Computed values

- monoclinic Bi2Sb2SeTe5 (space group #8), +3% [100]/[010] shear strain: PET-MAD-S 1.6+D3(BJ) (machine-learned potential) strain energy per atom 2.028 meV atom⁻¹, shear stress τ 0.659 GPa